{"formula": "HfZrO4", "sg": "Pc", "case": "Y on Zr's site next to interstitial H, polar orthorhombic phase, Hf and Zr in alternate (001) planes, charge -2, C1 symmetry, local vibrational mode: the highest of 3", "xc": "PBEsol at r2SCAN's lattice", "ω_harm (96-site cell, 1 k-point) [cm^-1]": 1405}
{"formula": "an adlayer of CO on Ir(111)", "case": "1.03 nm² cell", "xc": "r2SCAN+rVV10//rev-vdW-DF2", "remark": "at best metastable in rev-vdW-DF2; a forced packing, past saturation", "mean adsorption energy per adsorbate at 18.4 per nm² (negative values mean binding) [eV]": -0.78}
{"formula": "amorphous InGaZnO4", "case": "H atom (neighbours Zn at 1.72 Å (which has 3 O), Zn at 1.81 Å (4 O); nearest O at 2.46 and 2.49 Å; H at 2.21 Å) with the most spin in its sphere at an O vacancy holding two H (charge +1; as two H on metals; the missing O was bonded to 1 Ga and 3 Zn; nearest metals Zn at 1.8 Å, Zn at 1.9 Å, Zn at 2.6 Å, Ga at 3.1 Å and In at 3.4 Å)", "xc": "LAK on r2SCAN geometries", "remark": "a learned potential made the glass; the structure isn't a minimum in HSE06; this form is never the stable one in HSE06", "atomic s spin population ρs in the PAW sphere [electrons]": 0.182}
{"formula": "gas-phase dissociative ionization e⁻ + Si(NH2)(NMe2) → Si(NH2) + NMe2⁺ + 2 e⁻", "xc": "CCSD(T)//ωB97X-D3(BJ)", "remark": "not checked against measurements; a ground state's spin is unsure; the ion is taken intact, though it has a lower isomer", "thermodynamic threshold energy at 0 K [eV]": 12.73}
{"formula": "fluorinated monoclinic HfO2(-111), with 18.3 F per nm²", "case": "surface F atom (bonded to 2 Hf; 0.4 Å below the adsorbate-free surface's top heavy atom; one of 2 alike) beside intact adsorbed aniline, coverage 0.76 per nm²", "xc": "r2SCAN on r2SCAN+rVV10 geometries", "remark": "the surface is metastable, as it has a lower form; a bond of the surface opens", "ground-state Bader charge of F [e]": -0.72, "final-state Bader charge of F, including the core-hole charge [e]": 0.00, "difference between the highest and lowest initial-state F 1s shifts of like atoms [eV]": 0.27}
{"formula": "amorphous SiO2 surface bearing 4.1 OH groups per nm²", "case": "reaction O-[C4H12NSi]* + RuCp2 → O-Ru(C5H5)* + [C4H12NSi]C5H5 (RuCp2 = bis(cyclopentadienyl)ruthenium) at a full inhibitor layer of bis(dimethylamino)dimethylsilane (bound by SiMe2(NMe2)2 + H* → SiC4H12N* + C2H7N; 2.1 per nm²), less one molecule per cell,, in-plane cell area 1.45 nm²", "xc": "HSE06-D3(BJ)//r2SCAN+rVV10", "remark": "not checked against measurements; a higher saddle may lie on the way; from a constrained structure, not a true saddle; one patch of a glass that a learned potential made; the reference layer relaxed to a lower form; the slab has a lower form", "transition-state energy referenced to the reactants at infinite separation [eV]": 3.22, "reaction barrier from the adsorbed state [eV]": 4.03}
{"formula": "hexafluorobutadiene adsorbed on bare Cu2O(111)", "case": "coverage 0.81 per nm², intact", "xc": "r2SCAN+rVV10", "remark": "the surface is metastable, as it has a lower form; a bond of the surface opens", "Bader charge on the adsorbate (net, positive for electron loss) [e]": 0.95, "ΔE_vac on adsorption [eV]": 0.50}
{"formula": "the reaction SiHI* → SiI* + H* on Ni/Si-terminated NiSi(111)", "xc": "optB88-vdW//rev-vdW-DF2", "remark": "the same calculation in rev-vdW-DF2 missed its lab check; the saddle has no imaginary mode on a rigid slab", "activation barrier relative to the adsorbed reactant [eV]": 0.57}
{"formula": "ZrO2(-111) (monoclinic, fluorinated surface, 18.0 F/nm²)", "case": "reaction ZrI* + 3 F* → Zr vacancy + ZrF3I(g) at a top Zr atom (originally bonded to already come out onto the surface, 6.4 Å from its site, and has 6 F), on a reconstructed surface, cell area 1.33 nm²", "xc": "r2SCAN+rVV10", "remark": "not checked against measurements; the surface has many rebuilt forms, and lower ones may exist; the surface is metastable, as it has a lower form", "desorption energy of the volatile etch product [eV]": 2.50}
{"formula": "CH3C(CH2)OH on Rh(211)", "xc": "optB88-vdW//rev-vdW-DF2", "remark": "the same calculation in rev-vdW-DF2 missed its lab check on binding energies", "ΔG of adsorption at 200 °C and a pressure of 10 Pa, harmonic adsorbate model [eV]": -0.47, "ΔG of adsorption at 300 °C and a pressure of 10 Pa, harmonic adsorbate model [eV]": -0.20, "ΔG of adsorption at 400 °C and a pressure of 10 Pa, harmonic adsorbate model [eV]": 0.06}
{"formula": "gaseous Co(acac)3", "case": "name: tris(acetylacetonato)cobalt", "xc": "PBE0-D3(BJ)//ωB97X-D3(BJ)", "remark": "not checked against measurements", "vertical ionisation energy (VIE) [eV]": 7.57, "adiabatic ionization energy (AIE) [eV]": 7.43, "vertical electron affinity [eV]": 0.56, "EA_adiab [eV]": 2.22, "anion vertical electron detachment energy (VEDE) [eV]": 3.21}
{"formula": "SiMe3(OH) adsorbed on bare Si(100), with buckled dimers (p(2×2))", "case": "adsorbed as the whole molecule, 0.85 per square nanometre", "xc": "r2SCAN+rVV10", "remark": "at best metastable, as a reacted form is lower in r2SCAN+rVV10", "shortest O-Si bond length between adsorbate and surface [angstrom]": 1.86, "largest change in Si–O bond distance upon adsorption [angstrom]": 0.098, "largest change in O–H bond distance upon adsorption [angstrom]": 0.023, "largest change in Si–C bond distance upon adsorption [angstrom]": -0.021}
{"formula": "hydrogenated amorphous carbon (a-C:H) with 36% H (modelled as C96H54)", "case": "one triplet O2 molecule, at one cell's bottleneck, in a ring of 17 C atoms, centred 1.63 Å from the nearest atom of the undisturbed glass, closest contact O to H 1.96 Å, at the transition state", "xc": "r2SCAN+rVV10", "remark": "the glass is a bond-switching model; the search can miss sites where the gas takes an electron or reacts; a lower path may be missing", "total Bader charge of the molecule [e]": -0.26, "spin moment on the molecule normalized to the free-molecule value": 0.86, "intramolecular bond distance [angstrom]": 1.250, "largest single-atom displacement of the glass network [angstrom]": 0.64, "glass deformation energy E_def [eV]": 0.56}
{"formula": "HfNBr2* → HfNBr* + Br* on Hf/N-terminated HfN(100)", "xc": "harmonic transition-state theory on RPBE//rev-vdW-DF2", "remark": "the program warned about an electronic state", "decadic logarithm of the forward rate coefficient in s⁻¹ at 200 °C": 3.4, "decadic logarithm of the forward rate coefficient in s⁻¹ at 300 °C": 5.1, "decadic logarithm of the forward rate coefficient in s⁻¹ at 400 °C": 6.2, "log10 of the reverse reaction rate per site in s⁻¹ at unit coverages and 300 °C": 6.5}
{"formula": "COF2 adsorbed on hydroxylated α-Al2O3(0001) with 15.3 × 10¹⁴ bridging OH per cm²", "case": "adsorbed as the whole molecule, 0.73 per square nanometre", "xc": "rev-vdW-DF2//r2SCAN+rVV10", "remark": "not checked against measurements", "Ead (negative values indicate attraction to the surface) [eV]": -0.46}
{"formula": "free pair of neutral antimony and lead atoms", "case": "state: lowest found, energy reference: free atoms", "xc": "scalar-relativistic r2SCAN", "remark": "not checked against measurements; lacks spin-orbit coupling, which matters here", "E_int at R = 1.2 Å [eV]": 150.4, "E_int at R = 1.3 Å [eV]": 97.60, "E_int at R = 1.4 Å [eV]": 63.72, "E_int at R = 1.5 Å [eV]": 41.63, "E_int at R = 1.6 Å [eV]": 27.00, "E_int at R = 1.8 Å [eV]": 10.53}
{"formula": "CuAl2", "sg": "I4/mcm", "case": "randomly placed Cu atoms on Al sites, 2.9 per 100 lattice sites, or 4% of the Al sites, atoms at rest, averaged over directions", "xc": "LDA + Kubo-Greenwood on PBEsol geometries", "remark": "not checked against measurements", "residual (zero-temperature) resistivity [micro-ohm cm]": 5.6, "residual resistivity per unit defect concentration [μΩ cm per % of sites]": 2.0}
{"formula": "amorphous InZnO_x (In/Zn = 1/2)", "case": "O atom (bonded to 1 In and 3 Zn; 3.47 Å from the defect) at interstitial H (charge -1; as a hydroxyl; nearest metals Zn at 2.4 Å, Zn at 2.5 Å, In at 2.6 Å, In at 2.6 Å and In at 2.8 Å)", "xc": "DFT-r2SCAN", "remark": "not checked against measurements; a learned potential made the glass; it may ionize in a larger cell; metals trap two of the electrons, and in HSE06 such forms are almost never as stable as charge +1; includes a lasting rearrangement of the glass; without the cell's charged background, about 0.2 eV higher per unit of positive charge; with the core hole its sign may differ", "O 1s BE shift (initial state only) vs. mean O BE of the defect-free film [eV]": -0.01, "O 1s binding energy shift in the initial-state approximation, relative to the same atom without the defect [eV]": -0.14}
{"formula": "N at the CSL interface of Cu(111) with two graphene layers", "case": "1 solute atom/0.66 nm², supercell matching 12:13 surface cells, rotation θ = 16.1°, ε(graphene) = -1.5%, -1.5%", "xc": "r2SCAN+rVV10", "remark": "not checked against measurements; an idealized interface, with no sites tried inside the graphene", "interstitial-solute segregation energy to the Cu fracture surface from bulk copper (negative for favorable segregation) [eV]": -0.68}
{"formula": "gas-phase dissociative ionization e⁻ + PdCpF → PdCp⁺ + F + 2 e⁻", "xc": "ωB97M-V//ωB97X-D3(BJ)", "remark": "not checked against measurements; a ground state's spin is unsure", "thermodynamic threshold energy at 0 K [eV]": 10.56}
{"formula": "zircon-type HfSiO4", "case": "point defect Ge_Hf", "xc": "DD-RSH-CAM", "(0/2-) defect level above the top of the valence band [eV]": 5.00, "(0/2-) defect level below the bottom of the conduction band [eV]": 3.86}
{"formula": "amorphous InGaO_x (In/Ga = 2/1)", "case": "In atom (bonded to 5 O at 2.05 to 2.22 Å), defect-free, melt-quenched sample 2", "xc": "LAK on r2SCAN geometries", "remark": "such values missed their lab check, which had only other elements; a learned potential made the glass", "QCC C_Q for In-115 [MHz]": -307}
{"formula": "otherwise H-saturated Ge(001)(2×1)", "case": "reaction Ga(CH3)3(g) → Ga(CH3)2* + CH3* (dissociative adsorption) at the two atoms of one dimer (bare Ge and bare Ge), in-plane supercell area 2.56 nm²", "xc": "RPBE//r2SCAN+rVV10", "remark": "not checked against measurements", "E_ads before reaction (negative = bound) [eV]": 0.21, "energy of the product relative to the separated reactants [eV]": -1.21}
{"formula": "thermal ALD of Mo on Mo(110) using MoF6 and B2H6", "case": "doses: 10 Pa for 2 s then 100 Pa for 10 s, with 5 s purges", "xc": "a mean-field microkinetic model on RPBE//rev-vdW-DF2 (worse than guessing on published processes)", "remark": "this model missed its lab check; no growth of Mo, with solid MoB favoured; that may be false, as this functional puts deposition too far uphill", "net GPC (Mo, 200 °C) [atoms/nm²]": 0.11}